Calculated properties

iron silicide Fe₃Si₄ (C2/m), (100) surface plane, Si-terminated, with Fe beneath; DFT-r2SCAN; mean specific surface energy: 1.70 J m-2; average of the principal surface stresses (mean of both faces, tension positive): -0.2 N/m
lanthanum nickel ruthenium boride LaNiRuB₂ (I4̄m2), (101) surface plane, terminated by a half layer of La, with Ni beneath and, on the other side, terminated by a half layer of La, with Ru beneath; DFT-r2SCAN; mean specific surface energy: 2.13 J m-2; average of the principal surface stresses (mean of both faces, tension positive): 1.2 N/m
V4As3 (C2/m), (001) surface, ending in As over V and As and, on the other side, ending in V over As; DFT-r2SCAN; mean specific surface energy: 1.44 J m-2; average of the principal surface stresses (mean of both faces, tension positive): 0.5 N/m
Mg-Ni-Pt compound Mg₄NiPt₃ (I4/mmm), (101) surface plane, Ni-terminated, with Mg beneath and, on the other side, Mg-terminated, with Pt, Mg, Pt, Mg and Pt beneath; DFT-r2SCAN; mean specific surface energy: 1.52 J m-2; average of the principal surface stresses (mean of both faces, tension positive): 1.3 N/m